DFT results

We ran PBE+D3 on a neutral vacant arsenic site (site 2 of 3) in As3In5PSb in Cm (30-atom simulation cell) (remark: doubtful) and found that its total spin magnetic moment of the cell is 0.210 μB and its maximum spin magnetic moment on a single atom is 0.036 μB.